DFT results

## monoclinic C15H23NO (space group C2)
r2SCAN+rVV10 results
average C Bader charge: 0.07 e
average H Bader charge: 0.05 e
average O Bader charge: -1.15 e
average N Bader charge: -1.04 e